According to DFT-PBE, a two-dimensional crystal of SnSSe (uniaxial strain ε<sub>yy</sub> = +1.5%, y in-plane and ⊥ shortest lattice vector) has a valence band maximum below the vacuum level of 6.1 eV.
According to DFT-PBE, a sheet of SnGeO2 has a valence band maximum below the vacuum level of 5.4 eV.
At the PBE+rVV10L level, a two-dimensional crystal of Ti<sub>2</sub>Cl<sub>3</sub>Br<sub>3</sub> (remark: doubtful) shows a valence band maximum below the vacuum level of 5.1 eV.
According to DFT-HSE06, a two-dimensional crystal of SnZnSSe (uniaxially strained in-plane by +2%, normal to a shortest lattice vector, remaining dimensions unchanged) (remark: doubtful) has a valence band maximum below the vacuum level of 5.3 eV.
According to DFT-PBE, a two-dimensional crystal of In<sub>4</sub>TeS<sub>3</sub> (biaxial in-plane strain ε = +2%) (remark: doubtful) has a valence band maximum below the vacuum level of 5.6 eV.
At the DFT-r2SCAN level, a two-dimensional crystal of Hf<sub>2</sub>ZrTiN<sub>4</sub>Br<sub>4</sub> (biaxial in-plane strain ε = +1.5%) (remark: doubtful) shows a valence band maximum below the vacuum level of 6.8 eV.
At the HSE06@PBE level, a two-dimensional crystal of AlGa<sub>5</sub>Se<sub>6</sub> (biaxial in-plane strain ε = +0.75%) (remark: doubtful) shows a valence band maximum below the vacuum level of 6.2 eV.
At the DFT-HSE06 level, a two-dimensional crystal of WS<sub>2</sub> (biaxial in-plane strain ε = +1.2%) shows a valence band maximum below the vacuum level of 6.1 eV.
According to rev-vdW-DF2, a two-dimensional crystal of Hf<sub>3</sub>S<sub>5</sub>Se (biaxial in-plane strain ε = +1.5%) has a valence band maximum below the vacuum level of 6.6 eV.
According to DFT-r2SCAN, a two-dimensional crystal of In<sub>4</sub>Se<sub>3</sub>S (remark: doubtful) has a valence band maximum below the vacuum level of 6.3 eV.
At the DFT-PBE level, a two-dimensional crystal of PbSe (remark: doubtful) shows a valence band maximum below the vacuum level of 6.4 eV.
At the rev-vdW-DF2 level, a sheet of GeInSbSe4 (on the lattice of GeBiSbSe4) (remark: doubtful) shows a valence band maximum below the vacuum level of 5.5 eV.
At the DFT-PBEsol level, a two-dimensional crystal of GaS (-1.6% uniaxial strain along the shortest lattice vector) shows a valence band maximum below the vacuum level of 6.3 eV.
According to DFT-PBEsol, a two-dimensional crystal of Al<sub>2</sub>SeS (biaxial in-plane strain ε = +3%) has a valence band maximum below the vacuum level of 5.9 eV.
According to DFT-PBE, a two-dimensional crystal of TiSnS<sub>4</sub> (biaxial in-plane strain ε = +1.5%) has a valence band maximum below the vacuum level of 6.5 eV.
At the DFT-r2SCAN level, a two-dimensional crystal of PbCl<sub>2</sub> (with the lattice vectors of PbBr<sub>2</sub>) shows a valence band maximum below the vacuum level of 7.5 eV.
According to DFT-r2SCAN, a two-dimensional crystal of BiSbSTe<sub>2</sub> (biaxial in-plane strain ε = +4.5%) (remark: doubtful) has a valence band maximum below the vacuum level of 5.6 eV.
According to DFT-PBEsol, a two-dimensional crystal of SnSe has a valence band maximum below the vacuum level of 4.2 eV.
At the DFT-PBEsol level, a two-dimensional crystal of GeBi<sub>2</sub>Te<sub>4</sub> (remark: doubtful) shows a valence band maximum below the vacuum level of 4.7 eV.
At the RPBE level, a two-dimensional crystal of Hf<sub>3</sub>Zr<sub>2</sub>S<sub>10</sub> (+0.5% uniaxial strain along the shortest lattice vector) shows a valence band maximum below the vacuum level of 6.4 eV.
At the DFT-PBEsol level, a two-dimensional crystal of WMoS<sub>2</sub>Se<sub>2</sub> (biaxial in-plane strain ε = +0.75%) shows a valence band maximum below the vacuum level of 5.5 eV.
According to DFT-PBEsol, a sheet of Sc2SeTe2 (remark: doubtful) has a valence band maximum below the vacuum level of 5.3 eV.
At the HSE06@PBE level, a two-dimensional crystal of BiSbTe<sub>3</sub> shows a valence band maximum below the vacuum level of 5.2 eV.
At the TPSS level, a two-dimensional crystal of Sn<sub>3</sub>MgO<sub>4</sub> (biaxial in-plane strain ε = -0.75%) (remark: doubtful) shows a valence band maximum below the vacuum level of 4.7 eV.
At the r²SCAN+D4 level, a two-dimensional crystal of Sb<sub>2</sub>S<sub>3</sub> shows a valence band maximum below the vacuum level of 6.3 eV.
According to DFT-PBE, a two-dimensional crystal of HfZrSiGeTe<sub>8</sub> (ε = +2% along the shortest lattice translation, zero transverse strain) has a valence band maximum below the vacuum level of 4.9 eV.
According to r²SCAN+D3(BJ), a two-dimensional crystal of ZnCl<sub>2</sub> has a valence band maximum below the vacuum level of 8.2 eV.
At the DFT-PBE level, a sheet of HfS2 (+2.25% biaxial strain in its plane) shows a valence band maximum below the vacuum level of 6.5 eV.
At the DFT-PBE level, a two-dimensional crystal of MoS<sub>2</sub> shows a valence band maximum below the vacuum level of 5.9 eV.
At the DFT-PBE level, a two-dimensional crystal of SnO (uniaxial strain ε<sub>yy</sub> = +0.75%, y in-plane and ⊥ shortest lattice vector) shows a valence band maximum below the vacuum level of 5.3 eV.
According to DFT-r2SCAN, a sheet of GeBi2S2Te2 (+3.2% uniaxial strain in its plane, at right angles to a shortest lattice vector, other dimensions held) (remark: doubtful) has a valence band maximum below the vacuum level of 5.8 eV.
At the WC level, a two-dimensional crystal of SnGeS<sub>2</sub>Se<sub>2</sub> (ε = +2% along the shortest lattice translation, zero transverse strain) shows a valence band maximum below the vacuum level of 6.0 eV.